1. strontium zirconium trioxide (SrZrO3) (Pnma), ε_biax = +2.25% in the (001) plane, all other strains zero: HSE06@PBE computed min. direct gap 5.585 eV